First-principles data

r2SCAN run on Si dangling bond (backed by three Si) near the interface of SiO2 on Si(001) under 1.5% biaxial compression, 0.9 Å into the Si from interface 2 (remark: one site in one model; shallow levels aren't counted) finished: stable charge with the Fermi level at the VBM of Si = 0.00 e, stable charge with the Fermi level at the CBM of Si = -1 e
HSE06 run on oxygen vacancy near the HfO₂/Si(001) interface, 6.5 Å into the amorphous HfO2 from interface 1, the upper (001) face of Si against HfO2, at a site bonded to 3 Hf (remark: one site in one model; shallow levels aren't counted; a lower structure may be missing) finished: stable charge with the Fermi level at the VBM of Si = 2 e, stable charge with the Fermi level at the CBM of Si = 1 e
HISS run on nitrogen vacancy near the Si₃N₄/Si(001) interface, 4.3 Å into the amorphous Si3N4 from interface 2, at a site bonded to 3 Si (remark: one site in one model; shallow levels aren't counted) finished: stable charge with the Fermi level at the VBM of Si = 1 e, stable charge with the Fermi level at the CBM of Si = 0.00 e
HISS run on O vacancy near the interface of Hf₀.₅Zr₀.₅O₂/SiO₂ on Si(001), 2.3 Å into the amorphous SiO2 from interface 3, the second interface of SiO2 with Hf0.5Zr0.5O2, at a site bonded to 2 Si (remark: one site in one model; shallow levels aren't counted; includes a wider rearrangement of the stack) finished: stable charge with the Fermi level at the VBM of Si = 2 e, stable charge with the Fermi level at the CBM of Si = 0.00 e